Calculated properties

α-cristobalite SiO2(101) slab terminated by 4.9 single Si–OH groups per nm² of surface, etch step (*O)2Si(OH)2 + HF(g) → (*O)SiF(OH)2 + *OH (HF breaking the Si-O back bond; once the site has reacted with 1 H2O), simulation box with 1.63 nm² in-plane area / r²SCAN+rVV10 (remark: charges from the smooth valence density) / total Bader charge of the gas-derived atoms at the transition state: -0.11 e / combined Bader charge of the atoms originally in the gas phase, with the products still adsorbed: -0.16 e